formula  symmetry  theory  result
In2BiTe  R-3m, rhombohedral  DFT (PBEsol)  energy of formation -0.11 eV per atom
triclinic CaGe2O5  -  HSE06 hybrid DFT  lowest optical phonon at the zone centre (negative if imaginary) 92.05 cm⁻¹
Pt3Ir3GeSi2  P-62m, hexagonal  TASK  density of states within about 0.2 eV of the Fermi level 0.579 states/eV per atom
Cu2HgSnS2Se2  C2  HSE06 hybrid DFT  calculated smallest direct gap 0.609 eV; hole mass (harmonic mean over directions) 0.239 m_e